MS-B86bl predicts that the (010) surface of K2ThAu2Te4 [C2/m] (t_film = 9.1 Å) has a valence band maximum below the vacuum level of 4.25 eV.